Calculated properties

r2SCAN+D4 gives C5H8N2BrCl (space group Cmcm) a formation energy from the elements of -0.13 eV per atom.